Computed values

AgScV2O7 (C2), at 300 K
functional: r²SCAN
lattice contribution to the thermal conductivity: 1.4 W m⁻¹ K⁻¹
κ$_{lat}$ without phonon-isotope scattering: 1.4 W m⁻¹ K⁻¹
lattice thermal conductivity at a crystallite size of 100 nm: 1.3 W m⁻¹ K⁻¹
phonon thermal diffusivity: 0.63 mm²/s
isochoric volumetric heat capacity: 2.28 MJ/(m³ K)
heat-capacity-weighted anharmonic phonon linewidth as a percentage of frequency: 6.1

Cu$_2$GeSTe$_3$Zn (Cm, monoclinic), temperature: 300 K
functional: r2SCAN+rVV10
lattice contribution to the thermal conductivity: 7.0 W m⁻¹ K⁻¹
κ$_{lat}$ without phonon-isotope scattering: 7.2 W m⁻¹ K⁻¹
lattice thermal conductivity at a crystallite size of 100 nm: 3.4 W m⁻¹ K⁻¹
phonon thermal diffusivity: 4.4 mm²/s
isochoric volumetric heat capacity: 1.61 MJ/(m³ K)
heat-capacity-weighted anharmonic phonon linewidth as a percentage of frequency: 1.3

InLa$_2$O$_6$Sc (P2$_1$/c, monoclinic), temperature: 600 K
functional: r²SCAN
lattice contribution to the thermal conductivity: 2.2 W m⁻¹ K⁻¹
κ$_{lat}$ without phonon-isotope scattering: 2.2 W m⁻¹ K⁻¹
lattice thermal conductivity at a crystallite size of 100 nm: 1.8 W m⁻¹ K⁻¹
phonon thermal diffusivity: 0.77 mm²/s
isochoric volumetric heat capacity: 2.87 MJ/(m³ K)
heat-capacity-weighted anharmonic phonon linewidth as a percentage of frequency: 6.2

AlLa$_3$S$_7$Zn (P6$_3$, hexagonal), temperature: 600 K
functional: r²SCAN
lattice thermal conductivity κ$_L$ in the a direction: 0.88 W m⁻¹ K⁻¹
LTC along the b-axis: 0.88 W m⁻¹ K⁻¹
lattice thermal conductivity κ$_l$ in the c direction: 1.2 W m⁻¹ K⁻¹

PSiZn (Cm, monoclinic), temperature: 300 K
functional: r2SCAN+rVV10
lattice thermal conductivity κ$_L$ in the a direction: 14 W m⁻¹ K⁻¹
LTC along the b-axis: 19 W m⁻¹ K⁻¹
lattice thermal conductivity κ$_l$ in the c direction: 3.2 W m⁻¹ K⁻¹

CoO$_{10}$P$_2$Ti$_2$ (P2$_1$/c, monoclinic), temperature: 300 K
functional: r2SCAN+U
lattice thermal conductivity κ$_L$ in the a direction: 5.1 W m⁻¹ K⁻¹
LTC along the b-axis: 4.2 W m⁻¹ K⁻¹
lattice thermal conductivity κ$_l$ in the c direction: 4.5 W m⁻¹ K⁻¹

bcc chromium metal, temperature: 600 K
functional: r²SCAN
lattice contribution to the thermal conductivity: 150 W m⁻¹ K⁻¹
κ$_{lat}$ without phonon-isotope scattering: 210 W m⁻¹ K⁻¹
lattice thermal conductivity at a crystallite size of 100 nm: 72 W m⁻¹ K⁻¹
phonon thermal diffusivity: 48 mm²/s
isochoric volumetric heat capacity: 3.10 MJ/(m³ K)
heat-capacity-weighted anharmonic phonon linewidth as a percentage of frequency: 0.14

MnSbSe$_4$ (P2/m, monoclinic), temperature: 600 K
functional: r2SCAN+rVV10
remark: metallic, and in good metals electrons carry most of the heat; the lattice part leaves out scattering by electrons, so may be too high
lattice contribution to the thermal conductivity: 3.0 W m⁻¹ K⁻¹
κ$_{lat}$ without phonon-isotope scattering: 3.1 W m⁻¹ K⁻¹
lattice thermal conductivity at a crystallite size of 100 nm: 2.4 W m⁻¹ K⁻¹
phonon thermal diffusivity: 1.8 mm²/s
isochoric volumetric heat capacity: 1.73 MJ/(m³ K)
heat-capacity-weighted anharmonic phonon linewidth as a percentage of frequency: 2.8

Ba4ZrAs4 (P42/nmc), at 600 K
functional: r2SCAN+rVV10
lattice thermal conductivity κ$_L$ in the a direction: 0.74 W m⁻¹ K⁻¹
LTC along the b-axis: 0.74 W m⁻¹ K⁻¹
lattice thermal conductivity κ$_l$ in the c direction: 0.70 W m⁻¹ K⁻¹

S$_2$Zr$_9$ (I4$_1$/amd, tetragonal), temperature: 600 K
functional: r²SCAN
remark: metallic, and in good metals electrons carry most of the heat; the lattice part leaves out scattering by electrons, so may be too high
lattice contribution to the thermal conductivity: 2.3 W m⁻¹ K⁻¹
κ$_{lat}$ without phonon-isotope scattering: 2.4 W m⁻¹ K⁻¹
lattice thermal conductivity at a crystallite size of 100 nm: 1.7 W m⁻¹ K⁻¹
phonon thermal diffusivity: 1.2 mm²/s
isochoric volumetric heat capacity: 1.94 MJ/(m³ K)
heat-capacity-weighted anharmonic phonon linewidth as a percentage of frequency: 1.8

Al$_2$MoO$_9$Sr$_3$ (P$\bar{3}$m1, trigonal), temperature: 600 K
functional: r²SCAN
lattice thermal conductivity κ$_L$ in the a direction: 4.5 W m⁻¹ K⁻¹
LTC along the b-axis: 4.5 W m⁻¹ K⁻¹
lattice thermal conductivity κ$_l$ in the c direction: 4.5 W m⁻¹ K⁻¹

N$_2$Sn (Pa$\bar{3}$, cubic), temperature: 300 K
functional: r²SCAN
lattice contribution to the thermal conductivity: 57 W m⁻¹ K⁻¹
κ$_{lat}$ without phonon-isotope scattering: 64 W m⁻¹ K⁻¹
lattice thermal conductivity at a crystallite size of 100 nm: 19 W m⁻¹ K⁻¹
phonon thermal diffusivity: 22 mm²/s
isochoric volumetric heat capacity: 2.56 MJ/(m³ K)
heat-capacity-weighted anharmonic phonon linewidth as a percentage of frequency: 0.48

OP$_3$Sr$_3$Ta (Pnma, orthorhombic), temperature: 600 K
functional: r2SCAN+rVV10
lattice thermal conductivity κ$_L$ in the a direction: 2.4 W m⁻¹ K⁻¹
LTC along the b-axis: 2.3 W m⁻¹ K⁻¹
lattice thermal conductivity κ$_l$ in the c direction: 1.6 W m⁻¹ K⁻¹

palladium phosphide sulfide (Pbcn, orthorhombic), temperature: 300 K
functional: r2SCAN+rVV10
lattice thermal conductivity κ$_L$ in the a direction: 3.6 W m⁻¹ K⁻¹
LTC along the b-axis: 28 W m⁻¹ K⁻¹
lattice thermal conductivity κ$_l$ in the c direction: 35 W m⁻¹ K⁻¹

CaGe$_2$N$_4$Zn (I$\bar{4}$, tetragonal), temperature: 600 K
functional: r²SCAN
lattice contribution to the thermal conductivity: 5.8 W m⁻¹ K⁻¹
κ$_{lat}$ without phonon-isotope scattering: 5.9 W m⁻¹ K⁻¹
lattice thermal conductivity at a crystallite size of 100 nm: 4.1 W m⁻¹ K⁻¹
phonon thermal diffusivity: 1.9 mm²/s
isochoric volumetric heat capacity: 3.04 MJ/(m³ K)
heat-capacity-weighted anharmonic phonon linewidth as a percentage of frequency: 3.3

Al$_2$O$_9$Sr$_3$W (P$\bar{3}$m1, trigonal), temperature: 300 K
functional: r²SCAN
lattice thermal conductivity κ$_L$ in the a direction: 8.3 W m⁻¹ K⁻¹
LTC along the b-axis: 8.3 W m⁻¹ K⁻¹
lattice thermal conductivity κ$_l$ in the c direction: 8.4 W m⁻¹ K⁻¹